Simulation summary

According to r²SCAN+rVV10, Mg-substituted Pbca Hf<sub>0.5</sub>Zr<sub>0.5</sub>O<sub>2</sub> (antipolar orthorhombic), Mg/(all cations) = 6.25%, compensating O vacancy site fraction = 3.12% (clamped to the polar phase's (111) plane at -2% biaxial strain, in its own lowest orientation, one quasi-random Hf15Zr15Mg2O62 cell) (remark: not checked against measurements) has a relative energy with respect to the ferroelectric Pca2_1 film of -17.1 meV per formula unit.
According to DFT-r2SCAN, polar orthorhombic (Pca21) Hf0.5Zr0.5O2 with Ba on 3.12% of the cation sites and compensating vacancies on 1.56% of the O sites (clamped to the polar phase's (111) plane at +2% biaxial strain, in its own lowest orientation, one quasi-random Zr16Hf15BaO63 cell) (remark: not checked against measurements) has a relative energy with respect to the ferroelectric Pca2_1 film of 0.0 meV per formula unit.
At the DFT-r2SCAN level, Sc-substituted Pbca Hf<sub>0.5</sub>Zr<sub>0.5</sub>O<sub>2</sub> (antipolar orthorhombic), Sc/(all cations) = 12.5%, compensating O vacancy site fraction = 3.12% (clamped to the polar phase's (111) plane at -2% biaxial strain, in its own lowest orientation, one quasi-random Hf14Zr14Sc4O62 cell) (remark: not checked against measurements; the polar phase is strongly distorted) shows a relative energy with respect to the ferroelectric Pca2_1 film of 0.8 meV per formula unit.
At the HSE06 on r²SCAN+rVV10 geometries level, monoclinic (P21/c) Hf0.5Zr0.5O2 with Sn on 6.25% of the cation sites (clamped to the polar phase's (111) plane at -2% biaxial strain, in its own lowest orientation, one quasi-random Hf15Zr15Sn2O64 cell) (remark: not checked against measurements; the monoclinic phase is strongly distorted) shows a relative energy with respect to the ferroelectric Pca2_1 film of -33.4 meV per formula unit.
According to DFT-r2SCAN, Sn-doped tetragonal ZrO<sub>2</sub> (P42/nmc) with 6.25% of the cation sites substituted (clamped to the polar phase's (111) plane at 0% biaxial strain, in its own lowest orientation, one quasi-random Zr30Sn2O64 cell) (remark: the same calculation in r2SCAN+rVV10 missed its lab check) has a relative energy with respect to the ferroelectric Pca2_1 film of 28.3 meV per formula unit.
At the DFT-r2SCAN level, polar orthorhombic (Pca21) HfO<sub>2</sub> with Gd on 6.25% of the cation sites and compensating vacancies on 1.56% of the O sites (clamped to the polar phase's (001) plane at +1% biaxial strain, in its own lowest orientation, one quasi-random Hf30Gd2O63 cell) (remark: not checked against measurements) shows a relative energy with respect to the ferroelectric Pca2_1 film of -5.7 meV per formula unit.